Formula  Space group  System  Functional  Result  experiment
PmNiSi3  I4mm, tetragonal  -  r²SCAN  volume 16.2 A^3/atom  -
CsBF4  Pnma  -  r²SCAN  density 3.44 g/cm3; ΔE vs. competing phases -238 meV/atom; E_coh 4.99 eV per atom  density = 3.305 g/cm³ (barite type)
anti-Ruddlesden-Popper Sr4P2O  I4/mmm  -  r²SCAN  E_form -1.78 eV per atom  -
B2 NiAl(211)  -  slab: large  r²SCAN  F adsorption energy (r2SCAN) -1.558 eV  -